First-principles data

## 4H-SiC in P63mc, F on C's site, 4H polytype, charge +2, spin 1/2, on the quasi-cubic site of C, about Cs symmetry, nucleus: Si with 3 C at 1.82 to 1.84 Å, with the most spin, mean of 2 alike
HSE06 hybrid DFT results
remark: this charge is never the stable one
N↑ − N↓ in the atom's Voronoi cell: 0.227 electrons
s contribution to the site's PAW-sphere spin magnetisation: 0.013 electrons
p-orbital spin population in the atom's PAW sphere: 0.094 electrons
atomic d spin population ρ_d (PAW sphere): 0.002 electrons

## Si at the Σ9 symmetric tilt GB in fcc Ir with boundary plane (221) and tilt axis [1-10], interstitial occupancy, solute areal density of 2.25×10¹⁴ cm⁻²
r2SCAN meta-GGA results
minimum Si-Ir distance: 2.26 angstrom
Bader charge q_B of the Si impurity: 1.86 e
solute-induced expansion normal to the boundary (relative to the clean boundary): 0.23 angstrom

## a vacancy of Se beside a vacancy of Se in the same plane in free-standing monolayer 2H-WSe2
HSE06 hybrid DFT results
remark: such values missed their lab check
charge-state transition level (0/−1) referenced to the VBM: 1.54 eV
charge-state transition level (0/−1) under the CBM: 0.53 eV
(0/-1) charge transition level relative to the vacuum level: -3.93 eV
charge-state transition level (−1/−2) referenced to the VBM: 2.33 eV
charge-state transition level (−1/−2) under the CBM: -0.25 eV
(-1/-2) charge transition level relative to the vacuum level: -3.15 eV

## InGaZnO₄ in a low-density amorphous state at 4.75 g/cm³, hydroxyl's O at an O vacancy holding two H (charge +2)
LAK ΔSCF on r2SCAN geometries results
remark: a learned potential made the glass; some sites include a lasting rearrangement of the glass
1σ scatter in ΔE_B(O 1s) over 8 sites: 0.28 eV

## the gas-phase dissociative electron attachment e⁻ + SiH2(iBu) → SiH(iBu)⁻ + H
r2SCAN-D4//ωB97X-D3(BJ) results
remark: not checked against measurements
thermodynamic energy threshold E_thr at 0 K: 2.05 eV

## AlCl adlayer on the Co(0001) surface, cell cross-section 0.85 nm^2
rev-vdW-DF2 results
remark: not checked against measurements; a forced packing, past saturation; the program warned about an electronic state
mean adsorption energy (per adsorbate, negative for favorable adsorption) at a surface density of 11.8 nm⁻²: -2.24 eV

## clean Cu(111), surface Cu atom (bonded to 9 Cu, and to Cl of the adsorbate; level with the adsorbate-free surface's top heavy atom; one of 6 alike) beside reacted Cl2 (split into 2 × Cl (on Cu)), coverage 1.14 × 10¹⁴ cm⁻²
RPBE ΔSCF on r2SCAN+rVV10 geometries results
remark: other products may be lower
binding energy E_b of the copper 2p3/2 level with respect to the Fermi energy after calibration to one experimental line: 932.58 eV
Cu 2p3/2 BE shift from the substrate signal: -0.23 eV

## vapor-phase elimination of atomic I from PH₂I to give PH₂
r2SCAN-D4//ωB97X-D3(BJ) results
remark: not checked against measurements
BDE(0 K): 2.08 eV